DFT results

* amorphous In-Ga-Zn-O (In:Ga:Zn = 1:3:6), O atom (bonded to 1 Ga and 2 Zn; 1.76 Å from the defect) at interstitial H (charge -1; as a hydroxyl; nearest metals Zn at 2.4 Å, Zn at 2.5 Å, Zn at 2.6 Å, Ga at 2.6 Å and Zn at 3.0 Å): DFT-r2SCAN (remark: such values missed their lab check; a learned potential made the glass; metals trap two of the electrons, and in HSE06 such forms are almost never as stable as charge +1; includes a lasting rearrangement of the glass) oxygen-17 quadrupolar coupling C_Q 4.77 MHz, electric-field-gradient (EFG) asymmetry η 0.75
* c-Si, V_{Si}–Hᵢ center, charge 0, spin 1/2, about Cs symmetry, nucleus: Si with 3 Si at 2.35 to 2.49 Å, 3.72 Å from the atom with the most spin, mean of 2 alike: DFT-HSE06 (remark: the isotropic part lacks core polarization) isotropic hyperfine constant a(²⁹Si) -26.9 MHz, anisotropic HF interaction constant b for ²⁹Si (defined by A∥ = a + 2b) -1.82 MHz